Cu6ZnGa (space group #187), Li substitutional on Ga, 1 in every 6 substituted by HSE06 => electronic DOS in a window of about ±0.4 eV centered on the Fermi energy 0.239 states/eV per atom